Ti₂V₂Mn (I4/mmm) by DFT-PBEsol → incompressibility 166 GPa
CsRbLi2Br4 (Imm2) by DFT-PBEsol → incompressibility 16 GPa
La₃ScI₄Br₄ (Cm) by rVV10 → incompressibility 19 GPa
Hg₂ZnTe₃ (I4̄m2) by Stillinger-Weber (force field) → incompressibility 46 GPa
WNi2Cu (P4/mmm) by SevenNet-l3i5 (machine-learned potential) → incompressibility 254 GPa
La₃MnInS₇ (P6₃) by hybrid DFT (HSE06) (remark: not the ground state) → incompressibility 52 GPa
BaTeI (Immm) by SevenNet-0 (machine-learned potential) → incompressibility 17 GPa
CdHg₄S₂Se₃ (I4̄m2) by Stillinger-Weber (force field) → incompressibility 56 GPa
Ti₃Ru₃Ir₂PtSn₃ (Imm2) by DFT (r2SCAN) → incompressibility 220 GPa
Mg₂Zn₃STe₄ (R3m) by PET-OMat-S+D3(BJ) (machine-learned potential) → incompressibility 47 GPa
CaMgP₂TeSe₅ (P1) by MACE-MPA-0+D3(BJ) (machine-learned potential) → incompressibility 26 GPa
InGaAl2B2P6 (P1) by DFT (r2SCAN) → incompressibility 100 GPa
Nb₄B₂SnGe (P6̄m2) by DFT-PBEsol → incompressibility 179 GPa
Sn₂PbGeSeTe₃ (Pm) by PET-MAD-S 1.6 (machine-learned potential) → incompressibility 30 GPa
BaAgI₃ (C2/m) by DFT-PBEsol → incompressibility 20 GPa
In₄BNP₄ (Cm) by PET-MAD-S 1.6 (machine-learned potential) → incompressibility 81 GPa
PdAgZn₂ (P4/mmm) by PET-MAD-S 1.6 (machine-learned potential) → incompressibility 99 GPa
NbMoC₂ (P6̄2m) by hybrid DFT (HSE06) → incompressibility 338 GPa
InAlGaAs₂Sb (P1) by PET-OMAD-S (machine-learned potential) → incompressibility 55 GPa
Sr₄Al₂Ge₂AsP (Pm) by MACE-MPA-0 (machine-learned potential) → incompressibility 34 GPa
Ba2Ag2AsSb (P-6m2) by PET-MAD-S 1.6+D3(BJ) (machine-learned potential) → incompressibility 48 GPa
HfZrSn (P6̄2m) by DFT-PBEsol → incompressibility 121 GPa
HfTi₄C₂N₃ (C2/m) by DFT-PBEsol → incompressibility 278 GPa
InGaAl2Se6 (Cm) by rev-vdW-DF2 → incompressibility 34 GPa